* BaAu3In3 (Pmmn, No. 59), (100) face: r²SCAN+rVV10 surface energy 0.94 J/m²
* La4Au (I4/m): r²SCAN density 7.35 g/cm³, energy above competing phases 29 meV/atom, cohesive energy 4.17 eV/atom, states at Fermi level 1.09 per eV per atom
* Sr3Si2As4 (C2/c): r²SCAN+rVV10 binding energy of a hydrogen-like donor 40.4 meV, orbital radius of a hydrogen-like donor 11.8 Å, static permittivity that screens a point charge 14.3
* AgZnInTe3 (I-42d, No. 122), (106) face: r²SCAN+rVV10 surface energy 0.43 J/m²
* Sc2Ge2O7 (Fd-3m): HSEsol formation energy -2.76 eV per atom
* La2Ni2Au (Cmmm, No. 65), (010) face: the study of adsorption in HSE06+D4 (starting from r²SCAN's structures) adsorption energy of OH by HSE06+D4 -1.24 eV, adsorption energy of Cl by HSE06+D4 -2.43 eV, adsorption energy of Cl less that of OH by HSE06+D4 -1.19 eV
* Zn2SeS (P3m1): HSE06 calculated least direct gap 2.71 eV, calculated band gap with spin-orbit coupling 2.59 eV
* AgIn8(PF6)7F6 (P1, No. 1): r²SCAN shear modulus 3 GPa, Young's modulus 9 GPa
* La3Ni3Bi (Cmcm, No. 63): r²SCAN+rVV10 volume 22.8 Å³ per atom
* Mg2HgSe3 (Cc): derived from HSE06, and from the study of doping limits (r²SCAN+rVV10, against HSE06's band edges) span between the two doping limits 1.95 eV
* Sr2InGe (P2_1/m, No. 11): r²SCAN density 4.62 g/cm³, energy above competing phases 15 meV/atom, cohesive energy 3.11 eV/atom, states at Fermi level 0.50 per eV per atom
* Rb2HgSiSe4 (I-42m, No. 121): HSE06 calculated band gap 2.78 eV
* La5YS8 (I-4, No. 82): r²SCAN+rVV10 formation energy -2.47 eV per atom
* Mn3Al4 (Immm): r²SCAN mean energy of a set of vacancies 1.49 eV
* Er5NiPb3 (P6_3/mcm, No. 193): r²SCAN density 10.80 g/cm³, energy above competing phases 11 meV/atom, states at Fermi level 0.71 per eV per atom
* Ag2CdSiTe4 (I-4, No. 82): HSE06 calculated least direct gap 1.47 eV, calculated band gap with spin-orbit coupling 1.22 eV